DFT results

Calculations on ordered Mg0.375Hg0.625S0.75Se0.25 (P3m1) with PBEsol yield a minimum optical phonon frequency ω_min at the Γ point (imaginary modes negative) of 14.61 cm⁻¹. With PBEsol, we obtain for Pt3S2SeOTe2 (Cm) a near-Fermi-level density of states (DOS, window half-width ≈ 0.4 eV) of 0.236 states/eV per atom, an isotropic shear modulus μ (Hill approximation) of 32.52 GPa, an E_Hill of 80.53 GPa, a largest normal-mode wavenumber at the simulation cell's Brillouin-zone center of 364.5 cm⁻¹, a formation energy referenced to the Cm phases of Pt3S2Se2Te2 and Pt3S2O2Te2 of 15.40 meV per atom and a Poisson's ratio (Voigt–Reuss–Hill average) of 0.238. Calculations on Cu2HgGeSSe3 (Cm) (at 2 GPa) with LDA yield a calculated band gap of 0.00 eV. Calculations on TlMgInI2Br4 (C2) with r2SCAN yield a minimum optical phonon frequency ω_min at the Γ point (imaginary modes negative) of 29.10 cm⁻¹, a direction-averaged optical dielectric constant of 3.885 and a directionally averaged long-wavelength refractive index of 1.971. With HSE06, we obtain for MoPtNi2 (I4/mmm) a formation enthalpy of -0.04 eV/atom. With PBE0, we obtain for SrAg2Se2 (I4/mmm) (keeping the SrAg2Te2 lattice) a calculated band gap of 1.55 eV. With HSE06, we obtain for Ba3PtAu2As3 (R32) a formation enthalpy of -1.07 eV/atom. With HSE06, we obtain for HfIrCuIn (F-43m) a calculated band gap of 0.00 eV. With PET-OMat-S (machine-learned potential), we obtain for Zr2NbRuN4 (Pmm2) (remark: without LO-TO splitting) a top zone-centre optical mode of 670 cm⁻¹. Calculations on ordered Mg1.5Zn0.5Au (P4/mmm) with r2SCAN yield a formation enthalpy of -0.44 eV/atom. With HISS, we obtain for As2O2Te (I4/mmm) a calculated band gap of 0.00 eV. Calculations on Y2AsBi (P4/nmm) with rMS-RPBEl yield a near-Fermi-level density of states (DOS, window half-width ≈ 0.2 eV) of 0.208 states/eV per atom.